Simulation summary

## orthorhombic Rb2PdSe2 (Immm, no. 71), neutral selenium vacancy, selenium-rich environment
r²SCAN results
defect formation enthalpy ΔHf: 2.8 eV

## tetragonal LaAu4In2 (I4/mmm, no. 139), neutral indium vacancy, indium-rich environment
r²SCAN results
defect formation enthalpy ΔHf: 0.3 eV

## β-Ga2Se3 (Cc), neutral Se vacancy, Se-rich
r²SCAN results
defect formation enthalpy ΔHf: 1.7 eV

## orthorhombic YTi2O5 (Pmn21, no. 31), neutral titanium vacancy, titanium-rich environment
r2SCAN+U results
defect formation enthalpy ΔHf: 3.4 eV

## MgHgSe2 (Pmn21), neutral Hg vacancy, Hg-rich
r²SCAN results
defect formation enthalpy ΔHf: 2.2 eV

## osarsite (OsAsS) (P21/c, no. 14), neutral sulfur vacancy, sulfur-rich environment
r²SCAN results
defect formation enthalpy ΔHf: 5.0 eV

## orthorhombic MgIn2GeN4 (Pmn21, no. 31), neutral germanium vacancy, germanium-rich environment
r²SCAN results
defect formation enthalpy ΔHf: 6.7 eV

## triclinic Hf15SiO32 (P1, no. 1), neutral oxygen vacancy, oxygen-rich environment
r²SCAN results
defect formation enthalpy ΔHf: 6.2 eV